DFT results

amorphous Ga-Zn-O with Ga:Zn = 1:2, O atom (bonded to 2 Ga and 1 Zn at 1.83 to 1.89 Å), defect-free, melt-quenched sample 3
functional: DFT-r2SCAN
remark: such values missed their lab check; a learned potential made the glass
C_Q (e²qQ/h) of ¹⁷O: 5.95 MHz
EFG tensor asymmetry: 0.30

grain-boundary diffusion of Ar along the Σ11 (113)[1-10] symmetric tilt boundary of fcc Rh
functional: DFT-r2SCAN
remark: this method missed its lab check
segregation energy from the energetically most favorable site in bulk rhodium (negative if exothermic): -1.12 eV